substrate-free ZrO2 film with a thickness of 3 cation layers, cut parallel to the (001) plane of the polar Pca21 crystal, Ps along c, 1 × (OH⁻ on the + face, H⁺ on the − face) adsorbed per cell of area 27 Å² | r2SCAN+rVV10 (remark: not checked against measurements) | effective coordination number in cation layer 1 (counted from the polarization's positive face): 5.5 | effective coordination number in cation layer 2 (counted from the polarization's positive face): 6.5 | effective coordination number in cation layer 3 (counted from the polarization's positive face): 5.7